{"compound": "h-BN-like AlN with 8.33% Y substitution on the cation sublattice, layers constrained to be planar", "system": "0% biaxial strain relative to the wurtzite phase's (0001) plane, one Al₄₄Y₄N₄₈ SQS cell", "method": "HSE06 on r²SCAN+rVV10 geometries", "remark": "not checked against measurements", "valence-band edge referenced to that of the wurtzite film, with anion-site alignment [eV]": 1.24, "CBM relative to the wurtzite film's CBM (anion-aligned) [eV]": 0.10}
{"compound": "layered hexagonal phase of Al₀.₇₅Sc₀.₂₅N with hafnium on 6.25% of the cation sites and a compensating cation-vacancy concentration of 2.08% of those sites, constrained to stay flat", "system": "+1% biaxial strain relative to the wurtzite phase's (0001) plane, one Al₃₂Sc₁₂Hf₃N₄₈ SQS cell", "method": "HSE06 on r²SCAN+rVV10 geometries", "remark": "not checked against measurements", "valence-band edge referenced to that of the wurtzite film, with anion-site alignment [eV]": 0.68, "CBM relative to the wurtzite film's CBM (anion-aligned) [eV]": -0.25}
{"compound": "AlN, layered hexagonal, buckling suppressed by constraint, cation-site dopants Zn (16.7%) and Hf (16.7%)", "system": "-3% biaxial strain relative to the wurtzite phase's (0001) plane, one Al₃₂Zn₈Hf₈N₄₈ SQS cell", "method": "HSE06 on r²SCAN+rVV10 geometries", "remark": "not checked against measurements", "valence-band edge referenced to that of the wurtzite film, with anion-site alignment [eV]": 0.09, "CBM relative to the wurtzite film's CBM (anion-aligned) [eV]": 0.38}
{"compound": "AlN, layered hexagonal, buckling suppressed by constraint, cation-site dopants Ca (16.7%) and Ti (16.7%)", "system": "-2% biaxial strain relative to the wurtzite phase's (0001) plane, one Al₃₂Ca₈Ti₈N₄₈ SQS cell", "method": "HSE06 on r²SCAN+rVV10 geometries", "remark": "not checked against measurements", "valence-band edge referenced to that of the wurtzite film, with anion-site alignment [eV]": 0.47, "CBM relative to the wurtzite film's CBM (anion-aligned) [eV]": -0.28}
{"compound": "AlN, layered hexagonal, buckling suppressed by constraint, cation-site dopants Zn (8.33%) and Hf (8.33%)", "system": "+3% biaxial strain relative to the wurtzite phase's (0001) plane, one Al₄₀Zn₄Hf₄N₄₈ SQS cell", "method": "HSE06 on r²SCAN+rVV10 geometries", "remark": "not checked against measurements", "valence-band edge referenced to that of the wurtzite film, with anion-site alignment [eV]": 0.63, "CBM relative to the wurtzite film's CBM (anion-aligned) [eV]": 0.34}
{"compound": "layered hexagonal phase of AlN with zirconium on 6.25% of the cation sites and a compensating cation-vacancy concentration of 2.08% of those sites, constrained to stay flat", "system": "+2% biaxial strain relative to the wurtzite phase's (0001) plane, one Al₄₄Zr₃N₄₈ SQS cell", "method": "HSE06 on r²SCAN+rVV10 geometries", "remark": "not checked against measurements", "valence-band edge referenced to that of the wurtzite film, with anion-site alignment [eV]": 0.21, "CBM relative to the wurtzite film's CBM (anion-aligned) [eV]": 0.14}
{"compound": "h-BN-like ZnO with 25% Be substitution on the cation sublattice, layers constrained to be planar", "system": "-3% biaxial strain relative to the wurtzite phase's (0001) plane, one Zn₃₆Be₁₂O₄₈ SQS cell", "method": "HSE06 on r²SCAN+rVV10 geometries", "remark": "not checked against measurements", "valence-band edge referenced to that of the wurtzite film, with anion-site alignment [eV]": -0.08, "CBM relative to the wurtzite film's CBM (anion-aligned) [eV]": -0.33}
{"compound": "AlN, layered hexagonal, buckling suppressed by constraint, cation-site dopants Zn (8.33%) and Zr (8.33%)", "system": "+3% biaxial strain relative to the wurtzite phase's (0001) plane, one Al₄₀Zn₄Zr₄N₄₈ SQS cell", "method": "HSE06 on r²SCAN+rVV10 geometries", "remark": "not checked against measurements", "valence-band edge referenced to that of the wurtzite film, with anion-site alignment [eV]": 0.63, "CBM relative to the wurtzite film's CBM (anion-aligned) [eV]": 0.20}